Calculated properties

transition-state theory on rev-vdW-DF2//r²SCAN+rVV10 gives H2O adsorbed on a full inhibitor layer of trimethoxy(phenyl)silane (bound by SiPh(OMe)3 + H* → SiC8H11O2* + CH4O; 2.1 per nm²) on amorphous SiO2 surface with an OH density of 4.1 nm⁻² (cell footprint 1.45 nm², gas pressure set to 10 Pa) (remark: r2SCAN+rVV10 missed its lab check on layers' densities and losses; one patch of a glass that a learned potential made; the slab has a lower form) a log10 of the equilibrium fractional coverage by the intact molecule, ignoring reactions (250 °C) of -6.3.

r²SCAN+rVV10 predicts that the reaction Ni(dmap)2 → Ni(dmap)* + dmap* (Ni(dmap)2 = bis(1-dimethylamino-2-propoxo)nickel) on bare Ru(0001) (1.57 nm² cell) (remark: not checked against measurements) has a reaction energy (from the separated reactants to the adsorbed products, with the surface annealed) of -3.99 eV.

transition-state theory on optB88-vdW//r²SCAN+rVV10 gives MoCl5 adsorbed on a full inhibitor layer of octylphosphonic acid (bound by OctPO3H2 → PC8H18O3* + ½ H2; 5.9 per nm²) on Mo (110), bare (cell footprint 1.54 nm², gas pressure set to 10 Pa) (remark: not checked against measurements; the adsorbed precursor is ionized, so this holds only at about one per cell; with estimated vibrations) a log10 of the equilibrium fractional coverage by the intact molecule, ignoring reactions (400 °C) of -4.5.

transition-state theory on rev-vdW-DF2//r²SCAN+rVV10 predicts that H2 adsorbed on a full inhibitor layer of trichloro(propyl)silane (bound by Si(nPr)Cl3 → SiC3H7Cl2* + Cl*; 1.7 per nm²) on clean TiN(100) (cell footprint 1.78 nm², gas pressure set to 10 Pa) (remark: r2SCAN+rVV10 missed its lab check on layers' densities and losses) has a log10 of the equilibrium fractional coverage by the intact molecule, ignoring reactions (250 °C) of -7.8.

optB88-vdW//r²SCAN+rVV10 gives dicarbonyl(cyclopentadienyl)cobalt adsorbed on amorphous HfO2 surface with an OH density of 6.7 nm⁻² (1.19 nm² of surface per supercell) (remark: not checked against measurements; one patch of a glass that a learned potential made) a molecular adsorption energy (negative if bound) of -1.04 eV.

transition-state theory on rev-vdW-DF2//r²SCAN+rVV10 predicts that the reaction C8H10N* + H2O → PhNMe2 + OH* at a full inhibitor layer of N,N-dimethylaniline (bound by PhNMe2 → C8H10N* + ½ H2; 2.0 per nm²) on W (110), bare (cell footprint 1.48 nm², gas pressure set to 10 Pa) (remark: r2SCAN+rVV10 missed its lab check on layers' densities and losses; a higher saddle may lie on the way; a lower path may exist; the loss may only thin the layer) has a log10 of the net rate per site in s⁻¹, ignoring competing reactions (150 °C) of -12.6, a log10 of the net rate per site in s⁻¹, ignoring competing reactions (250 °C) of -10.1, a log10 of the net rate per site in s⁻¹, ignoring competing reactions (350 °C) of -8.3 and a log10 of the net rate per site in s⁻¹, ignoring competing reactions (450 °C) of -7.1.

transition-state theory on r²SCAN+rVV10 gives (ethylcyclopentadienyl)(pyrrolyl)ruthenium adsorbed on a full inhibitor layer of butanethiol (bound by BuSH → C4H9S* + ½ H2; 6.1 per nm²), less one molecule per cell, on Cu (111), bare (1.48 nm² of surface per supercell) (remark: not checked against measurements; with estimated vibrations) a log10 of the rate constant of molecular desorption in s⁻¹ (150 °C) of 11.9.

transition-state theory on rev-vdW-DF2//r²SCAN+rVV10 gives H2 adsorbed on Cu2O(100) with 5.6 bridging OH per nm² (a model of copper's native oxide), carrying the product of O-H* + MoO2(acac)2 → O-MoO2(acac)* + Hacac (cell footprint 1.43 nm², gas pressure set to 10 Pa) (remark: not checked against measurements; the precursor's own reaction is doubtful) a log10 of the equilibrium fractional coverage by the intact molecule, ignoring reactions (250 °C) of -8.0.